First-principles data

Compound, Case, Theory, Remark, Quadrupole coupling C_Q of ¹⁷O [MHz]
amorphous InGaZnO4, "O atom (bonded to 1 In, 1 Ga and 1 Zn; 2.97 Å from the defect) at an O vacancy (charge +2; the missing O was bonded to 2 Ga and 1 Zn; nearest metals Zn at 1.9 Å, Ga at 2.1 Å, Ga at 2.7 Å, In at 3.6 Å and Ga at 3.8 Å)", HSE06 on r²SCAN geometries, such values missed their lab check; a learned potential made the glass; includes a lasting rearrangement of the glass, 4.94